First-principles data

crystal & space group & case & functional & remark & result \\
\hline
SiO2 on Si(111) & - & Si atom (bonded to 3 O at 1.62 to 1.64 Å and 1 Si at 2.45 Å; 1.3 Å from the defect's centre; 6.1 Å into the amorphous SiO2 from the other interface) at an O vacancy (charge 0; 5.6 Å into the amorphous SiO2 from the interface) in a stack & HSE06 ΔSCF & atoms' shifts narrowly missed their lab check; one small model of the interface; the frozen core made Si's shifts 12% too large in test molecules & Si 2p core-level shift (CLS) referenced to the same atom in the defect-free cell -0.73 eV \\
Si(001) with an overlayer of Si$_4$O$_5$N$_2$ & - & Si atom (bonded to 1 O at 1.62 Å, 2 N at 1.70 to 1.77 Å and 1 S at 2.12 Å; bonded to the added S; 3.6 Å into the amorphous Si4O5N2 from the interface) at an N dangling bond (backed by two Si) with S in place of the N (charge 0; 4.0 Å into the amorphous Si4O5N2 from the interface) in a stack & r2SCAN ΔSCF on HSE06 geometries & atoms' shifts narrowly missed their lab check; one small model of the interface; the frozen core made Si's shifts 12% too large in test molecules & Si 2p core-level shift (CLS) referenced to the same atom in the defect-free cell 0.03 eV \\
SiO$_2$/4H-SiC(1$\bar{1}$00) stack & - & Si atom (bonded to 3 C at 1.87 to 1.99 Å; 1.9 Å from the defect's centre; 1.8 Å into the 4H-SiC from the interface) at a C vacancy (charge 0; 3.7 Å into the 4H-SiC from the interface) in a stack & HSE06 ΔSCF & atoms' shifts narrowly missed their lab check; one small model of the interface; the frozen core made Si's shifts 12% too large in test molecules & Si 2p core-level shift (CLS) referenced to the same atom in the defect-free cell -0.61 eV \\
4H-SiC & #186 & complex formed by a C vacancy and Ti on the Si site, 4H polytype, charge -2, on the C site with 4 Si at 1.88 to 1.90 Å and the Si site with 4 C at 1.88 to 1.89 Å, atom: Si with 3 C at 1.92 to 1.96 Å and 1 Ti at 2.64 Å, 1.8 Å from the defect & PBEsol ΔSCF on r2SCAN geometries & such values missed their lab check; the frozen core may make Si's shifts 10 to 20% too large & silicon 2p core-electron binding energy minus its value at the same site in the defect-free lattice -1.53 eV; Si 2p core-level binding energy shift relative to the average over Si sites in the perfect crystal -1.55 eV \\
pseudomorphic Si$_{0.5}$Ge$_{0.5}$ layer on the Si(001) substrate & - & Si atom (bonded to 3 Si at 2.33 to 2.35 Å and 1 Ge at 2.39 Å; 3.2 Å from the defect's centre; 6.3 Å into the Si0.5Ge0.5 from the interface) at interstitial H (charge +1; 8.3 Å into the Si0.5Ge0.5 from the interface) in a stack & HSE06 ΔSCF & atoms' shifts narrowly missed their lab check; one small model of the interface; the frozen core made Si's shifts 12% too large in test molecules & Si 2p core-level shift (CLS) referenced to the same atom in the defect-free cell 0.35 eV \\
monoclinic HfO$_2$(001) slab supported on non-crystalline SiO$_2$ & - & Si atom (bonded to 4 O at 1.58 to 1.70 Å; 1.8 Å from the defect's centre; 1.1 Å into the amorphous SiO2 from the interface) at an O vacancy (charge +2; 0.6 Å into the amorphous SiO2 from the interface) in a stack & r2SCAN ΔSCF on HSE06 geometries & atoms' shifts narrowly missed their lab check; one small model of the interface; atoms move off their sites; the frozen core made Si's shifts 12% too large in test molecules & Si 2p core-level shift (CLS) referenced to the same atom in the defect-free cell 1.66 eV \\
SiO2 on Si3N4 & - & Si atom (bonded to 3 N at 1.82 to 1.93 Å; 5.5 Å from the defect's centre; 2.1 Å into the amorphous Si3N4 from the interface) at a Si dangling bond (backed by three N) with Al in place of the Si (charge -3; spin moment 1 μB; 2.1 Å into the amorphous Si3N4 from the interface) in a stack & HSE06 ΔSCF & atoms' shifts narrowly missed their lab check; one small model of the interface; the mean of any spin-split line; the frozen core made Si's shifts 12% too large in test molecules & core-level shift (CLS) of Si 2p from its mean binding energy inside the pristine (defect-free) amorphous Si$_3$N$_4$ -3.07 eV \\
SiO2 on Si0.75Ge0.25(110) strained to Si & - & Si atom (bonded to 1 F at 1.61 Å, 2 Si at 2.34 to 2.35 Å and 1 Ge at 2.35 Å; bonded to the added F; 0.9 Å into the Si0.75Ge0.25 from the interface) at a Si dangling bond (backed by two Si and one Ge) with added F (charge 0; 0.3 Å into the Si0.75Ge0.25 from the interface) in a stack & r2SCAN ΔSCF on HSE06 geometries & atoms' shifts narrowly missed their lab check; one small model of the interface; the frozen core made Si's shifts 12% too large in test molecules & Si 2p core-level shift (CLS) referenced to the same atom in the defect-free cell 1.01 eV \\
HfO2/nitrided SiO2 on Si(001) & - & Si atom (bonded to 1 F at 1.60 Å, 1 O at 1.64 Å and 2 Si at 2.35 Å; bonded to the added F; 0.5 Å into the Si from the Si/SiO2 interface at the channel's lower face) at a Si dangling bond (backed by two Si and one O) with added F (charge 0; 0.2 Å into the amorphous SiO2 from the Si/SiO2 interface at the channel's lower face) in a stack & PBEsol ΔSCF on HSE06 geometries & atoms' shifts narrowly missed their lab check; one small model of the interface; the frozen core made Si's shifts 12% too large in test molecules & binding-energy shift of the Si 2p photoemission line from its mean position in the defect-free Si interior 1.87 eV; silicon 2p chemical shift excluding final-state screening, referred to the average photoemission line inside the Si without the defect 1.13 eV; final-state contribution to the Si 2p core-level shift relative to the mean line inside defect-free Si 0.74 eV \\
a-SiO$_2$ on a-InGaZnO$_4$ & - & Si atom (bonded to 5 O at 1.69 to 1.79 Å; bonded to the added O; 2.1 Å into the amorphous SiO2 from the interface) at interstitial O (charge -2; 1.6 Å into the amorphous SiO2 from the interface) in a stack & r2SCAN ΔSCF on HSE06 geometries & atoms' shifts narrowly missed their lab check; one small model of the interface; includes a wider rearrangement of the stack; atoms move off their sites; the frozen core made Si's shifts 12% too large in test molecules & core-level shift (CLS) of Si 2p from its mean binding energy inside the pristine (defect-free) amorphous SiO$_2$ -0.96 eV \\
cubic Y2O3 & Ia-3 & F on O's site next to Si on Y's site, charge +2, on the Y site with 6 O at 2.25 to 2.33 Å, atom: Si with 4 O at 1.68 to 1.69 Å, part of the defect & r2SCAN ΔSCF & such values missed their lab check; the frozen core may make Si's shifts 10 to 20% too large & Si 2p core-level shift with respect to Si_Y in the +1 charge state 0.23 eV; initial-state Si 2p binding-energy shift with respect to the Si_Y defect with charge +1 0.22 eV; final-state contribution to the Si 2p core-level shift relative to Si on the Y site in charge state +1 0.01 eV \\
amorphous SiO$_2$ with an orthorhombic Hf$_{0.5}$Zr$_{0.5}$O$_2$(100) overlayer & - & Si atom (bonded to 4 O at 1.60 to 1.65 Å; 3.0 Å from the defect's centre; 1.0 Å into the amorphous SiO2 from the interface) at an O vacancy with 2 La in place of Hf and Zr beside it (charge 0; 0.8 Å into the orthorhombic Hf0.5Zr0.5O2 from the interface) in a stack & PBEsol ΔSCF on HSE06 geometries & atoms' shifts narrowly missed their lab check; one small model of the interface; the alloy is an ordered stand-in; includes a wider rearrangement of the stack; atoms move off their sites; the frozen core made Si's shifts 12% too large in test molecules & core-level shift (CLS) of Si 2p from its mean binding energy inside the pristine (defect-free) amorphous SiO$_2$ 0.37 eV; ΔE$_{init}$(Si 2p) relative to the mean binding energy inside defect-free a-SiO$_2$ 0.78 eV; Si 2p CLS, screening part (ref. mean line inside defect-free a-SiO$_2$) -0.41 eV \\
amorphous ZrO2 on amorphous SiO2 & - & Si atom (bonded to 4 O at 1.59 to 1.71 Å; 2.1 Å from the defect's centre; 1.6 Å into the amorphous SiO2 from the interface) at an O vacancy (charge +2; 0.3 Å into the amorphous ZrO2 from the interface) in a stack & PBEsol ΔSCF on HSE06 geometries & atoms' shifts narrowly missed their lab check; one small model of the interface; includes a wider rearrangement of the stack; atoms move off their sites; the frozen core made Si's shifts 12% too large in test molecules & core-level shift (CLS) of Si 2p from its mean binding energy inside the pristine (defect-free) amorphous SiO$_2$ 1.25 eV; ΔE$_{init}$(Si 2p) relative to the mean binding energy inside defect-free a-SiO$_2$ 1.44 eV; Si 2p CLS, screening part (ref. mean line inside defect-free a-SiO$_2$) -0.19 eV \\
SiO2 on Si0.5Ge0.5(001) strained to Si & - & Si atom (bonded to 1 O at 1.67 Å, 1 Si at 2.38 Å and 1 Ge at 2.43 Å; 1.4 Å from the defect's centre; 0.6 Å into the Si0.5Ge0.5 from the interface) at an O vacancy (charge 0; 0.2 Å into the Si0.5Ge0.5 from the interface) in a stack & r2SCAN ΔSCF on HSE06 geometries & atoms' shifts narrowly missed their lab check; one small model of the interface; the alloy is an ordered stand-in; the frozen core made Si's shifts 12% too large in test molecules & Si 2p core-level shift relative to the mean binding energy inside defect-free Si$_{0.5}$Ge$_{0.5}$ 1.32 eV \\